Calculated properties

| compound | symmetry | theory | remark | magnetic moment [μB/atom] |
|---|---|---|---|---|
| trigonal Fe<sub>18</sub>C<sub>5</sub> | No. 149 | DFT (r2SCAN) | - | 1.90 |
| cubic Cu<sub>3</sub>O<sub>4</sub> | No. 225 | SCAN | - | 0.14 |
| Ba3Sm4O9 | R3 | r2SCANh | 4f moments left out | 0.00 |
| hexagonal Y<sub>3</sub>Zr<sub>3</sub>CoSb<sub>2</sub> | No. 189 | DFT-PBEsol | the magnetic order is undecided | 0.10 |
| orthorhombic TbVO<sub>3</sub> | No. 62 | DFT (r2SCAN) | 4f moments left out | 0.40 |
| orthorhombic LiAlH<sub>4</sub> | No. 65 | r2SCANh | - | 0.00 |
| monoclinic TaCO<sub>4</sub> | No. 14 | DFT (r2SCAN) | - | 0.00 |
| tetragonal HgGeBi<sub>2</sub> | No. 122 | r2SCAN+rVV10 | - | 0.00 |
| orthorhombic Th<sub>2</sub>HfO<sub>6</sub> | No. 60 | DFT (r2SCAN) | - | 0.00 |
| tetragonal Rb<sub>2</sub>GeF<sub>6</sub> | No. 123 | DFT (r2SCAN) | - | 0.00 |
| tetragonal Be<sub>2</sub>SiC<sub>2</sub> | No. 115 | r2SCAN+rVV10 | - | 0.00 |
| YMn2Ge2 | I4/mmm | DFT (r2SCAN) | - | 0.00 |
| tetragonal IrBeAl | No. 107 | DFT (r2SCAN) | - | 0.00 |
| orthorhombic V<sub>2</sub>ZnSn<sub>2</sub> | No. 64 | DFT (r2SCAN) | - | 0.00 |
| Y3MnO6 | C2/c | r2SCAN+U | - | 0.00 |
| Nb2AsP | Pmn21 | DFT-PBEsol | - | 0.00 |
| CaSn6 | R-3m | DFT (r2SCAN) | - | 0.00 |
| monoclinic VMoS<sub>4</sub>F | No. 12 | r2SCAN+rVV10 | the magnetic order is undecided | 0.16 |
| CaFe2S4 | P-3m1 | r2SCAN+rVV10 | - | 0.00 |
| MgNi4Al6SiO16 | I-42d | DFT (r2SCAN) | - | 0.00 |
| monoclinic Ba<sub>3</sub>CS | No. 12 | DFT (r2SCAN) | the magnetic order is undecided | 0.16 |
| trigonal Tl<sub>2</sub>Sb<sub>4</sub>S | No. 164 | r2SCAN+rVV10 | - | 0.00 |
| tetragonal Cu<sub>2</sub>OsRe<sub>3</sub>S<sub>8</sub> | No. 121 | DFT (r2SCAN) | - | 0.00 |
| hexagonal Cu<sub>6</sub>ZnSn | No. 187 | DFT (r2SCAN) | - | 0.00 |
| cubic BaFe<sub>6</sub>O<sub>10</sub> | No. 202 | r2SCAN+U | - | 0.00 |
| trigonal BaPt<sub>3</sub>Zn<sub>2</sub>P<sub>2</sub> | No. 164 | DFT (r2SCAN) | - | 0.00 |
| triclinic BaLaMnF<sub>7</sub> | No. 2 | r2SCAN+U | the magnetic order is undecided | 0.00 |
| triclinic CuHfO<sub>3</sub> | No. 2 | DFT (r2SCAN) | - | 0.05 |
| orthorhombic CaMoO<sub>3</sub> | No. 62 | vdW-DF3-opt2 | - | 0.00 |
| orthorhombic VMn<sub>3</sub> | No. 71 | DFT (r2SCAN) | the magnetic order is undecided | 0.00 |
| cubic ordered Sc<sub>0.75</sub>Al<sub>0.25</sub>N | No. 217 | DFT (r2SCAN) | - | 0.00 |
| LiAg2Cl3 | P-3m1 | DFT (r2SCAN) | - | 0.00 |